Simulation summary

| Compound | Functional | Valence offset (film less substrate) [eV] | Conduction offset (film less substrate) [eV] |
|---|---|---|---|
| hexagonal ZnS(0001)B [4H polytype]/cubic C(111) junction, coincidence cell 2 | r²SCAN+rVV10 with HSE06 band edges | -0.167 | -2.03 |